Calculated properties

TiTaN2 (space group I41/amd), migration of the hydrogen interstitial / RPBE on rescaled r²SCAN geometries (remark: not checked against measurements; the real crystal is probably full of vacancies, unlike this ideal one) / migration barrier for 3D diffusion without ZPE correction: 0.80 eV / activation energy for three-dimensional migration including r2SCAN zero-point energy: 0.74 eV
oxygen-doped wurtzite Al0.75Sc0.25N (6.25% of the anion sites) with 2.08% compensating cation vacancies, (0001) film at +3% biaxial strain, one quasi-random Al35Sc12N45O3 cell, uniform polarization reversal through the layered hexagonal structure / HSE06 on r²SCAN+rVV10 geometries / calculated electronic band gap (at the transition state): 3.20 eV
reactant complex of the gas-phase abstraction Co(Me-amd)2 + CH3 → Co(CH3NC(CH2)NCH3)(Me-amd) + CH4, quintet; Me-amd: N,N'-dimethylacetamidinate / PW6B95-D3(BJ)//ωB97X-D3(BJ) (remark: not checked against measurements) / enthalpy change from the free reactants at 298 K: -8.0 kJ mol⁻¹
Al on Ga's site near the interface of amorphous HfO2 on amorphous InGaZnO4, 2.9 Å into the amorphous InGaZnO4 from interface 1 / hybrid DFT (HSE06) (remark: one site in one model; a metastable level; involves a charge at which the stack's own anions bond to each other; this method missed its lab check) / Et − Ev (+2/+1), a-InGaZnO4: 1.17 eV
Pd in place of one Al atom 1.1 Å below the Al-terminated Al3Ti(110) surface / RPBE on rescaled rev-vdW-DF2 geometries (remark: the same calculation in rev-vdW-DF2 missed its lab check on pure metals) / Pd_Al defect formation energy with chemical potentials from solid Pd and solid Al: -0.18 eV / segregation energy relative to the equivalent site 4.0 Å below the surface (negative if this site is favored): -0.63 eV
process Al(Me-amd)(CH3)2_ad → Al(Me-amd)(CH3)_ad + CH3_ad on the Al/Ru-terminated RuAl(110) slab, Me-amd: N,N'-dimethylacetamidinate / r²SCAN+rVV10//rev-vdW-DF2 (remark: this method puts whole depositions too far uphill; the slab's lower magnetic state isn't used) / surface reaction energy ΔE, each adsorbate in its own cell: -0.24 eV
reaction cyclo[CH(SiI2)CHCHCHCH]* → cyclo[CH(SiI)CHCHCHCH]* + I* on Si-terminated C49-TiSi2(021) (axes a < c < b) / harmonic transition-state theory on RPBE//rev-vdW-DF2 / base-10 logarithm of the forward reaction rate constant in s⁻¹ at 200 °C: 13.0 / base-10 logarithm of the forward reaction rate constant in s⁻¹ at 300 °C: 13.1 / base-10 logarithm of the forward reaction rate constant in s⁻¹ at 400 °C: 13.1 / lg(k_rev/s⁻¹) at 300 °C, site-normalised, unit coverages: 1.8
near-interface As dangling-bond trap with Al, Ga and In back bonds (one of each) for Al2O3 on As-terminated In0.5Ga0.5As(001), 1.1 Å into the In0.5Ga0.5As from interface 1, the upper As-terminated (001) face of In0.5Ga0.5As against Al2O3, total charge 0, reaction: As-H + H2O → As-OH + H2 / RPBE + transition-state theory with a kT/h prefactor (remark: one path at one site in one model; an end point may not be fully relaxed; may include a change elsewhere in the stack; more than one step, with one saddle converged; not checked against measurements) / log10 kf (kf in s⁻¹, ZPE-corrected) at 125 °C: -5.4 / log10 kf (kf in s⁻¹, ZPE-corrected) at 400 °C: 2.3
hydroxylated α-Al2O3(0001) (15.3 bridging OH/nm²), Ga atom (in CH3Ga; bonded to C, and to 3 O of the surface) of the adsorbed product of the step O-H* + O-GaMe2* → (O)2GaMe* + CH4 (earlier: GaMe3 binds at O-H and loses Me as CH4), coverage 0.73 per nm² / r²SCAN ΔSCF on r²SCAN+rVV10 geometries (remark: its lab check passed, but had no case like this; its calibration, in a metal, may not carry over; the product may have lower forms) / Ga 2p3/2 BE (vs. E_vac of the adsorbate-free surface, one-point calibration to experiment): 1121.21 eV
NbAl3 (space group I4/mmm), D022 structure, under a constant hydrostatic pressure of 4 GPa, in tension along [001], other stresses relaxed, stress and strain counted from the hydrostatic state / RPBE (remark: past the first instability in r2SCAN) / σ_true (tension, ε = 32.5%): 31.4 GPa
gaseous RuOBr, name: bromooxoruthenium / G0W0@ωB97X-D3(BJ)//ωB97X-D3(BJ) (remark: not checked against measurements; a ground state's spin is unsure) / binding energy of occupied level 1, counted from the highest, with levels of like energy grouped: 9.4 eV / binding energy of occupied level 2, counted from the highest, with levels of like energy grouped: 9.4 eV / binding energy of occupied level 3, counted from the highest, with levels of like energy grouped: 9.5 eV / binding energy of occupied level 4, counted from the highest, with levels of like energy grouped: 10.5 eV / binding energy of occupied level 5, counted from the highest, with levels of like energy grouped: 10.5 eV / binding energy of occupied level 6, counted from the highest, with levels of like energy grouped: 10.6 eV
formation of Mo(C6H6)(CO)2* and CO* from Mo(C6H6)(CO)3* on molybdenum (110) precovered with NH at an areal density of 9.1 × 10¹⁴ cm⁻², 1.75 nm² cell / harmonic transition-state theory on RPBE//rev-vdW-DF2 (remark: the barrier may be too high, as the path starts above the reactants' lowest state; counts from the reactant's rearranged layer; the top may be too high, as its layer is in a higher form than the reactant's; may be too fast, as any rise to the separated fragments isn't counted) / common logarithm of the reaction probability per surface collision from the gas phase at 300 °C, layer blocking not included: -13.3
AlP (F-43m) at a substitutional Zn doping level of 7.6×10²⁰ cm⁻³ (Al-site dopant fraction x = 3.12%), periodic array of neutral dopants, at the undoped r2SCAN lattice, no spin-orbit coupling / LAK on r²SCAN geometries (remark: not checked against measurements) / change in VBM energy due to doping, with the host atom cores as reference: 0.135 eV / Bloch spectral weight of the VB edge: 88 % / zinc character of the valence band edge: 4.6 % / ΔE_CBM (doped minus undoped, host cores aligned): 0.068 eV / CBM spectral weight: 99 % / Zn character at the bottom of the conduction band: 1.2 %
reaction Cu(Me-amd)* → Cu(CH3NC(CH3)NCH2)* + H* on Al-terminated θ-CuAl2(001) precovered with 21.9 Cu per nm², 1.46 nm² cell, Me-amd: N,N'-dimethylacetamidinate / harmonic transition-state theory on optB88-vdW//rev-vdW-DF2 (remark: the same calculation in rev-vdW-DF2 missed its lab check on clean surfaces' barriers; the layer has a lower arrangement that the search missed; the surface itself rearranges; counts from the reactant's rearranged layer; the top may be too high, as its layer is in a higher form than the reactant's; the layer is metastable; may be too fast, as any rise to the separated fragments isn't counted) / log10 of the reactive sticking coefficient at 300 °C: 0.0
the aqueous cleavage of the Ge-Ge bond of Ge(OH)-Ge at a corner of a ten-atom cage cut from germanium and capped with H, as on a (111) face (a cluster model of germanium) by F⁻, 3 further explicit waters, etchant at 1 mol/L, direct path with no adduct / r²SCAN-D4/SMD//B3LYP-D4 (remark: this method missed its lab check; no saddle was found, so a constrained structure stands in for it) / Gibbs free energy change from the isolated reactants to the first transition state, where the germanium–fluorine bond forms and the germanium–germanium bond breaks, at 25 °C: 110.0 kJ mol⁻¹
rutile SnO2 (space group P42/mnm), Er on Sn's site, charge -1 / PBEsol (partly with r²SCAN force constants) + T-matrix (remark: not checked against measurements; the defect's scattering is probably a little low; a charged defect's resonance can depend on the cell's size) / frequency of the lowest phonon-scattering resonance, sharp or broad, determined from scattering phase shifts: 1.9 THz
amorphous indium zinc oxide with an atomic In:Zn ratio of 2:1, O atom (bonded to 4 In; 3.31 Å from the defect) at interstitial H (charge +1; as a hydroxyl; nearest metals Zn at 2.4 Å, In at 2.8 Å, In at 2.8 Å, In at 2.9 Å and In at 3.2 Å) / LAK on r²SCAN geometries (remark: such values missed their lab check; a learned potential made the glass; the sign means little, as η is near 1) / ¹⁷O quadrupolar coupling constant C_Q: -1.73 MHz
SiH2I2* → SiH2I* + I* step on Si-terminated Mo3Si(110) at a CO precoverage of 3.0 nm⁻², 1.35 nm² cell / harmonic transition-state theory on optB88-vdW//rev-vdW-DF2 (remark: the same calculation in rev-vdW-DF2 missed its lab check on clean surfaces' barriers) / common logarithm of the reaction probability per surface collision from the gas phase at 300 °C, layer blocking not included: 0.0
gaseous CHFBrI, name: bromofluoroiodomethane / binary-encounter-Bethe (BEB) theory on G0W0 levels//ωB97X-D3(BJ) (remark: this method missed its lab check) / peak electron-impact total ionization cross section (TICS): 12.4 Å²
antipolar Pbca-Hf0.5Zr0.5O2 with 3.12% of the host cations replaced by strontium and 1.56% of the oxygen sites left vacant to compensate, clamped to the polar phase's (001) plane at -1% biaxial strain, in its own lowest orientation, one quasi-random Zr16Hf15SrO63 cell / r²SCAN+rVV10 (remark: not checked against measurements) / pseudocubic short-axis length: 4.996 Å / intermediate pseudocubic lattice parameter: 5.117 Å / largest of the three pseudocubic cell lengths: 5.209 Å
bare Ti(0001), reacted EtSH (split into C2H5S (on Ti) and H (on Ti)), coverage 0.84 per nm² / r²SCAN on r²SCAN+rVV10 geometries (remark: other products may be lower) / work function after adsorption: 3.93 eV
amorphous InGaZnO4 surface carrying 6.9 × 10¹⁴ OH/cm², band of the Si-H stretch of SiH2 bonded to N and O (the higher in wavenumber of 2 such; one mode per cell) at the reacting site before the step O-SiH2(NHtBu)* + H2O → O-SiH2(OH)* + tBuNH2 (earlier: SiH2(NHtBu)2 binds at O-H and loses NHtBu as tBuNH2), 1.2 nm² cell / rev-vdW-DF2 (remark: one small patch, and a learned potential made the glass) / avg. bond length (stretching bonds): 1.487 Å
TaC (space group Fm-3m), vanadium substitutional on tantalum / optB86b-vdW on r²SCAN geometries (remark: not checked against measurements) / V impurity formation energy, referenced to bulk V and bulk Ta: 0.51 eV
gaseous Y(OAc)3, name: tris(acetato)yttrium / ωB97M-V without VV10//ωB97X-D3(BJ) / electric dipole moment: 0.05 D
monoclinic HfO2, pair made of a nitrogen substitutional on oxygen and a tin substitutional on hafnium, charge 0, spin 1/2, on the O site with 3 Hf at a mean 2.08 Å, about C1 symmetry, nucleus: O with 3 Hf at 2.03 to 2.14 Å, 2.87 Å from the atom with the most spin / hybrid DFT (HSE06) (remark: this charge is never the stable one) / ¹⁷O isotropic hyperfine coupling constant: -6.96 MHz / anisotropic ¹⁷O hyperfine coupling constant b (A∥ = a + 2b): -4.42 MHz / electric quadrupole interaction constant eQV_zz/h of O-17: -0.73 MHz / quadrupolar asymmetry parameter ηQ: 0.61 / N↑ − N↓ in the atom's Voronoi cell: 0.026 electrons / site-projected net spin of s character (PAW sphere): 0.001 electrons
α-SnO (space group P4/nmm), pair made of a fluorine substitutional on oxygen and hydrogen in an interstitial position, charge +2, C1 symmetry / PBEsol at r²SCAN's lattice / H–O bond length at the defect (72-site supercell, single k-point): 1.002 Å / shortest F–Sn bond length at the defect (72-site supercell, single k-point): 2.276 Å
α-cristobalite SiO2(101) slab carrying 4.9 OCH3 per nm² of surface, N atom (in C2H6N; bonded to 2 C, and to C of the surface) of reacted SiMe3(NMe2) (split into C3H9Si (on O) and C3H9N (with CH3 from the slab, with no bond to the surface)), coverage 0.61 per nm² / r²SCAN ΔSCF on r²SCAN+rVV10 geometries (remark: not checked against measurements; other products may be lower) / N 1s binding energy shift vs. N bound to 2 C and Si in gas-phase DMATMS: 0.16 eV / initial-state N 1s binding-energy shift vs. N bound to 2 C and Si in gas-phase (dimethylamino)trimethylsilane (DMATMS): 0.52 eV / core-hole screening contribution to the N 1s BE shift with respect to N bonded to 2 C and one Si in the free Me3SiNMe2 molecule: -0.36 eV
cubic BN, pair made of a magnesium substitutional on boron and hydrogen in an interstitial position, charge -1, spin 1/2, about C3v symmetry, nucleus: B with 4 N at 1.51 to 1.61 Å and 1 H at 1.61 Å, 1.61 Å from the atom with the most spin, mean of 3 alike / hybrid DFT (HSE06) (remark: this charge is never the stable one) / boron-11 quadrupole coupling constant (QCC): -0.68 MHz / quadrupolar asymmetry parameter ηQ: 0.73 / N↑ − N↓ in the atom's Voronoi cell: 0.002 electrons / p contribution to the site's PAW-sphere spin magnetisation: -0.007 electrons
GaMe3 adsorbed on Ge(100)-(2×1), with one SH and one H on each dimer, and every SH on the same side of the row, coverage 0.78 per nm², intact / rev-vdW-DF2//r²SCAN+rVV10 (remark: not checked against measurements; at best metastable, as a reacted form is lower in r2SCAN+rVV10) / adsorption energy, defined as E(adsorbate/surface) − E(surface) − E(free adsorbate): -0.53 eV
(001)-oriented polar orthorhombic HfO2 (space group Pca2_1) between short-circuited (111)-oriented palladium electrodes, 8 cation planes thick, fcc Pd strained to fit the film, abrupt single-domain model, polarization counted from cubic fluorite / TASK on r²SCAN+rVV10 geometries (remark: the same calculation in HSE06 missed its lab check; the electrode is strained by up to 5.3%; an electrode reconstructed) / EC − EF at the interface that the polarisation points away from: 3.26 eV / Schottky barrier for electrons ΦBn (P toward the contact): 4.04 eV / φBp at the interface where P points from the electrode into the film: 2.62 eV / hole Schottky barrier height with polarization pointing toward the interface: 1.84 eV
O dangling bond singly backed by Si near the interface of SiO2 on Si0.5Ge0.5(001) coherently strained to Si, 5.3 Å into the amorphous SiO2 from interface 1, total charge 0, reaction: O-H + H′2 → O-H′ + HH′ / RPBE (remark: one path at one site in one model; the reactants have a lower arrangement; the products have a lower arrangement; the same calculation in HSE06 missed its lab check) / energy difference between final and initial states, E_f − Ei: -0.18 eV
wurtzite Zn0.67Mg0.33O doped with 4.17% Be on the cation sites, stress-free, one quasi-random Zn30Mg16Be2O48 cell / r²SCAN+rVV10 (remark: not checked against measurements) / clamped static relative permittivity perpendicular to the c axis: 7.31 / low-frequency dielectric constant for E ∥ c, clamped cell: 8.23